Crystal	Symmetry	System	Theory	Remark	Result
Ag2ZnSn	Cmmm	-	revTPSS	doubtful	mean Fermi velocity 9.877 10⁵ m/s
InBiO4	Cmcm	-	r2SCANh	-	volume 15.1 Å³/atom
chalcopyrite MgSiN2	I-42d	-	PET-MAD-S 1.6 (machine-learned potential)	-	formation energy -1.36 eV/atom
Rb2TeBrCl5	Cm	-	r2SCAN meta-GGA	-	mean distance from Br to its nearest neighbour 2.703 Å; mean distance from Cl to its nearest neighbour 2.554 Å
GaSc2Au	Fm-3m	-	DFT (PBEsol)	doubtful	mean Fermi velocity 3.067 10⁵ m/s
YInSTe	R3m	-	HSE06 hybrid DFT	-	formation energy -1.35 eV/atom
Ca5NbO6	C2/m	+2.4% uniaxial strain along [100]	DFT (PBEsol)	-	volume 12.9 Å³/atom
RuAgZnSn	F-43m	on the lattice of RuRhZnSn	HSE06 hybrid DFT	-	theoretical band gap 0.00 eV
CaGaAlS4	Cmcm	-	PET-MAD-S 1.6 (machine-learned potential)	without LO-TO splitting	highest zone-center phonon 462 cm-1
LiNbO3-type zinc metatitanate	-	-	DFT (PBEsol)	without LO-TO splitting	highest zone-center phonon 767 cm-1
Y2MoO6	I-42m	on the lattice of Lu2MoO6	B1WC	-	theoretical smallest direct gap 5.296 eV
Cs2PbBr4	C2/m	+2% biaxial strain in the (010) plane	DFT-LDA	-	theoretical band gap 2.77 eV
Sc2GeSe	C2/m	-	r2SCAN meta-GGA	-	lattice constant a 6.711 Å; lattice constant b 3.873 Å; lattice constant c 6.809 Å; density 4.798 g/cm³; mean distance to the nearest neighbour 2.729 Å; mean distance from Ge to its 6 nearest neighbours 2.704 Å
Pb6Se3TeS2	C2/m	-	mBJ	-	hole mass (harmonic mean over directions) 0.165 m_e
aluminum sulfide	C2/m	-	r2SCAN meta-GGA	-	mean distance from the Al site to its 6 nearest neighbours 2.429 Å
Ni3Ga	Pm-3m	-	DFT-LDA	-	density of states within about 0.4 eV of the Fermi level 1.109 states/eV per atom; spin polarisation near the Fermi level -21.61 %; largest spin moment on one atom 0.236 μB